DFT (r2SCAN) run on SrZnSbAs (P4/nmm, #129) finished: density = 5.74 g/cm³, energy above competing phases = 37 meV/atom, cohesive energy = 2.95 eV/atom, states at Fermi level = 0.10 per eV per atom
DFT (r2SCAN) run on antifluorite Be2C finished: density = 2.46 g/cm³, energy above competing phases = -273 meV/atom, cohesive energy = 5.35 eV/atom [experiment: density = 2.42 g/cm³, cohesive energy = 5.12 eV per atom (cubic, atomization energy from thermochemical data at 298 K)]
r2SCAN+rVV10 run on K2HgF2 (I4/mmm, #139) finished: density = 4.66 g/cm³, energy above competing phases = 123 meV/atom, cohesive energy = 3.12 eV/atom
r2SCAN+rVV10 run on Na8PdBi7Sb2 (Pm, #6) finished: density = 6.88 g/cm³, cohesive energy = 2.43 eV/atom, states at Fermi level = 0.31 per eV per atom
r2SCAN+rVV10 run on TlPbPS4 (Pnma, #62) finished: density = 5.41 g/cm³, energy above competing phases = 6 meV/atom, cohesive energy = 3.59 eV/atom [experiment: density = 5.405 g/cm³ (orthorhombic, X-ray density)]
DFT (r2SCAN) run on LiMgPtSb (F-43m, #216) finished: density = 8.50 g/cm³, energy above competing phases = 132 meV/atom, cohesive energy = 3.54 eV/atom, states at Fermi level = 0.08 per eV per atom
DFT (r2SCAN) run on CaCuGe (P6_3/mmc, #194) finished: density = 4.75 g/cm³, energy above competing phases = 28 meV/atom, cohesive energy = 3.77 eV/atom, states at Fermi level = 0.49 per eV per atom
DFT (r2SCAN) run on Sr2YCu3O7 (Pmmm, #47) finished: density = 5.83 g/cm³, energy above competing phases = 19 meV/atom, cohesive energy = 5.10 eV/atom, states at Fermi level = 0.18 per eV per atom